[r²SCAN + transition-state theory with a kT/h prefactor] SiO2 on biaxially strained Si0.75Ge0.25(001) (in-plane lattice constant of Si), Si dangling bond (backed by two Si and one Ge, a model of the Pb1 centre) near the interface, 1.0 Å into the Si0.75Ge0.25 from interface 1, total charge 0, reaction: Si-H + H′2 → Si-H′ + HH′ (remark: one path at one site in one model; the same calculation in HSE06 missed its lab check): log10 k_f (k_f in s⁻¹, ZPE-corrected) at 125 °C = -18.9, log10 k_f (k_f in s⁻¹, ZPE-corrected) at 400 °C = -5.7, log10(k_rev/s⁻¹) with zero-point energy correction at 125 °C = -21.3, log10(k_rev/s⁻¹) with zero-point energy correction at 400 °C = -7.1
[r²SCAN+rVV10] (La, Ce)-codoped ZrO2 in the antipolar Pbca structure (6.25% and 3.12% cation substitution, respectively, with compensating vacancies at 1.56% of O sites), σ = 0, single SQS configuration, Zr29La2CeO63: effective coordination number around O = 3.3, average bond length of O = 2.156 Å
[HSE06 ΔSCF on r²SCAN+rVV10 geometries] amorphous SiO2 with 4.1 OH per nm², surface O atom (bonded to Si, and to Hf of the adsorbate; 0.6 Å below the adsorbate-free surface's top heavy atom) beside the adsorbed product of the step O-H* + O-Hf(OMe)3* → (O)2Hf(OMe)2* + MeOH (earlier: Hf(OMe)4 monomer binds at O-H and loses OMe as MeOH), coverage 0.69 per nm² (remark: its lab check passed, but had no case like this; one small patch, and a learned potential made the glass; the surface is metastable, as it has a lower form; the product may have lower forms): O 1s XPS binding energy referred to the vacuum level of the surface before adsorption and calibrated to a single measured peak = 536.74 eV, binding energy offset of the oxygen 1s photoemission peak from the substrate's own peak = -1.43 eV
[scalar-relativistic CCSD(T)] an isolated pair of neutral Y and Cd atoms, lowest electronic state found, head-on collision, by centre-of-mass energy (remark: not checked against measurements): closest-approach distance at 3000 eV = 0.4844 Å